Calculated properties

formula	space group	case	functional	remark	result
BaSrZrNbO6	F-43m	-	DFT-r2SCAN	-	highest vibration at Γ, without the longitudinal shift 777 cm⁻¹
triclinic Ag7LiGe4Se4S8	P1, No. 1	-	r²SCANh	-	computed band gap with spin-orbit coupling 1.70 eV; density 4.83 g/cm³; energy above competing phases 11 meV/atom
rhombohedral CuCo4Ti3	R-3m, No. 166	-	DFT-r2SCAN	-	bulk modulus 167 GPa
tetragonal Ga3Ta	I4/mmm, No. 139	(112) facet	DFT-r2SCAN	-	work function 4.41 eV
orthorhombic zinc silicon nitride	Pna2_1, No. 33	-	DD-r²SCANH with spin-orbit coupling	-	excess of the least direct gap over the band gap by DD-r2SCANH 0.31 eV
monoclinic Zn2Ba2P3	C2/m, No. 12	point defect Na_{i}	r²SCAN+rVV10	may include the filling of a band	binding energy of one added Na atom -0.09 eV; voltage for one added Na atom -0.09 V
monoclinic GaCuTeS	Cc, No. 9	-	DFT-HSE06	-	computed least direct gap 1.69 eV
tetragonal MnNiCuO4	P4_122, No. 91	-	r²SCAN+U	-	largest atomic moment 2.66 μB; magnetisation 0.66 T; lead of parallel spins over the best other order 4 meV per magnetic atom
orthorhombic Ga4NiTb	Cmcm, No. 63	-	DFT-r2SCAN	-	formation energy -0.58 eV per atom
orthorhombic CoCu24Ba7O32	Fmm2, No. 42	-	r²SCAN+U	-	largest atomic moment 2.57 μB; magnetisation 0.00 T
Ruddlesden-Popper Mn2K3F7	-	-	r²SCAN+U+rVV10	-	shear modulus 26 GPa; Young's modulus 67 GPa
Cu2MgSiTe4	I-4	-	DFT-r2SCAN	-	electronic permittivity by r2SCAN 9.70